Computed values

| formula | symmetry | system | theory | remark | result | experiment |
|---|---|---|---|---|---|---|
| InPS2Se2(100) slab | C2, monoclinic | 11.8 Å thick | PET-MAD-S 1.6 (machine-learned potential) | - | surface energy σ 0.32 J/m² | - |
| Fe5Pt4Pd | P2/m, monoclinic | - | DFT (PBEsol) | - | softest optical mode frequency at q = 0 (negative if unstable) 59.96 cm⁻¹ | - |
| LaPtAs | I41md, tetragonal | - | r2SCAN meta-GGA | - | density of electronic states g(E) within roughly 0.2 eV on either side of the Fermi level 0.420 states/eV per atom | - |
| MgZnIn | - | (11-20)-cut slab, ~9 Å thick, outermost In replaced by Sn | r2SCAN meta-GGA | - | calculated band gap 0.00 eV | - |
| Zn2MnPN4 | Fmm2, orthorhombic | In_Zn, 1 of 8 replaced | DFT-LDA | doubtful | total magnetic moment per cell 0.001 μ_B; maximum local spin moment 3.785 μ_B | - |
| ceria (CeO2) | Fm-3m | (111) surface, 9.3 Å film | r2SCAN+D4 | - | EA 4.39 eV | CeO2 (Fm-3m): electron affinity = 4 eV (from conduction band minimum versus vacuum) |
| SnGe5(010) slab | P21/m, monoclinic | film thickness: 6.2 Å, termination: H | vdW-DF-cx | doubtful: it includes the strain energy of another functional's geometry | surface formation energy with respect to the bulk and H2 molecules 0.374 J/m² | - |
| TaIrCoAl | P4mm, tetragonal | Hf_Ta, 1 of 8 replaced | PET-OMat-S (machine-learned potential) | - | energy of substitution -0.34 eV | - |
| Rh4ScSn7 | Imma | middle pair | optPBE-vdW | doubtful: it includes the strain energy of another functional's geometry | binding energy E_b of the defect pair (negative for attraction) 0.210 eV | - |
| Ba2MoO4 | I4/mmm, tetragonal | neutral v_Mo, 35-atom supercell, referenced to the pure elements | r2SCAN meta-GGA | - | E_f 1.04 eV | - |
| Sc5SiSe2S2 | C2/m, monoclinic | - | PET-MAD-S 1.6 (machine-learned potential) | - | ΔH_f -1.78 eV atom⁻¹ | - |
| BaNb7O9 | P4/mmm, tetragonal | Cd_Nb (site 1 of 3), 1 of 14 replaced | r2SCAN meta-GGA | doubtful | density of electronic states g(E) within roughly 0.4 eV on either side of the Fermi level 0.228 states/eV per atom | - |
| RbGaPH | P3m1 | - | PET-MAD-S 1.6 (machine-learned potential) | - | Hill shear modulus 26.64 GPa; isotropic Young's modulus in the Voigt–Reuss–Hill (VRH) scheme 65.73 GPa; elastic constant C11 97.90 GPa; elastic constant C12 23.70 GPa; elastic constant C13 23.77 GPa; elastic constant C33 50.03 GPa | - |
| AgInSn3(001) slab | C2/m, monoclinic | 11.6 Å thick | HSE06 hybrid DFT | doubtful: it includes the strain energy of another functional's geometry | surface energy σ 0.44 J/m² | - |
| ordered Hf0.5Ti0.5Ni(010) slab | P21/m, monoclinic | 5.9 Å thick | HSE06 hybrid DFT | - | calculated band gap 0.00 eV | - |
| CoPd5 | R32 | Ir substituting for Co, 1 in 4 | DFT (PBEsol) | - | density of electronic states g(E) within roughly 0.4 eV on either side of the Fermi level 1.482 states/eV per atom; spin polarization around the Fermi energy -34.35 %; total magnetic moment per cell 13.43 μ_B; maximum local spin moment 2.213 μ_B | - |